Simulation summary

With DFT (r2SCAN), we obtain for a random alloy of V0.5Mo0.5 (Im-3m) an alloy formation energy relative to the end members of -104.9 meV atom⁻¹, a symmetric Margules parameter W of -0.420 eV per shared site, a density of 8.48 g/cc and a deviation from Vegard's law, (V − V_Vegard)/V_Vegard of -0.2 %.